First-principles data

- Si(100)-(2×1), with one Cl on each dimer atom, after 6.8 exchanges per nm² of Cl for F, one impact of a neutral 25 eV Ar atom, incident along the normal, aimed at a point 0.1 Å from the highest Si atom, on a line that passes 0.59 Å from F 1.5 Å above the top and 0.10 Å from Si at the top, slab at 0 K, at the moment of the greatest force on the projectile: RPBE on r2SCAN geometries (remark: not checked against measurements; one trajectory, not a mean) potential energy V (zero for the slab at rest with the projectile far away) 8.77 eV